cubic nickel beryllide (NiBe) (#221) / GGA-PBEsol / DOS near EF (about ±0.2 eV) 0.482 states/eV per atom / average Fermi velocity 4.552 10⁵ m/s / Drude ħω_p (rms average over x, y and z) 6.583 eV / ⟨ρλ⟩ (orientational average) 6.650 10⁻¹⁶ Ω m²
Ge (P63/mmc) / GGA-PBEsol / lowest Γ-point phonon frequency excluding acoustic modes (imaginary reported as negative) -37.38 cm^-1
monoclinic ordered Mg₀.₅Cd₀.₂₅Zn₀.₂₅O (#6), +2.25% shear deformation between [001] and [010] / AM05 / electron band mass 0.22 m₀
antifluorite rubidium telluride / GGA-PBE / V/N 53.0 Å^3/atom
orthorhombic HfNiSi₂ (#31), +2.25% equibiaxial strain in (001) / GGA-PBEsol / DOS near EF (about ±0.2 eV) 0.299 states/eV per atom / strain energy Es 13.07 meV atom⁻¹ / mean in-plane stress (negative in compression) 6.466 GPa
1T-hafnium disulphide (#164) / PBE+D3(BJ) / V/N 21.5 Å^3/atom
hexagonal MgSnO₂ (#187), in the unit cell of MgZnO₂ / GGA-PBE / DOS near EF (about ±0.2 eV) 0.178 states/eV per atom / average Fermi velocity 4.021 10⁵ m/s / C11 222.8 GPa / C12 474.4 GPa / C13 145.2 GPa / C33 501.8 GPa
monoclinic TeSe₅ (#5), +2.4% biaxial strain in (001), no Poisson relaxation / PBE+D3(BJ) / average distance from each atom to its closest neighbor 2.479 Å / d_min(Te–first shell) 2.613 Å / longest center-to-vertex distance in the Te coordination polyhedron 2.631 Å
tetragonal AuAgMg₂ (#123) / MACE-MPA-0 (machine-learned potential) / Hill-averaged shear modulus GH 25.45 GPa / VRH Young's modulus 67.62 GPa / isotropic Poisson ratio (VRH) 0.328 / vL (polycrystal) 3.512 km s⁻¹ / shear sound speed (polycrystalline) 1.775 km s⁻¹ / θD from the mean sound velocity 225.4 K
orthorhombic Pb₃SeO₆ (#63) / rVV10 (remark: doubtful) / mh* (harmonic average over directions) 3.144 m₀
KLiO8I2 (R-3m), at 5 GPa / GGA-PBEsol / electron band mass 0.41 m₀
cubic NaPt₂ (#227), in the unit cell of CaPt₂ / GGA-PBE / DOS near EF (about ±0.2 eV) 0.439 states/eV per atom
WMo2S6, sheet, +1.6% biaxial strain in its plane / GGA-PBEsol / strain energy Es 7.342 meV atom⁻¹ / avg. in-plane σ2D (tension > 0) 2.667 N/m
rhombohedral HfSSe (#160) / LDA / V/N 21.8 Å^3/atom
orthorhombic barium zinc oxysulfide (BaZnOS) (#63), under uniaxial strain of -1% in the [100] direction / r2SCAN+D3(BJ)-ATM / strain energy Es 0.650 meV atom⁻¹ / uniaxial stress (+ tensile, − compressive) -1.083 GPa
hexagonal WMo₂C₃ (#187), P = 6 GPa / PET-OMAD-S (machine-learned potential) (remark: without LO-TO splitting) / highest-frequency Γ mode without LO–TO splitting 744 cm^-1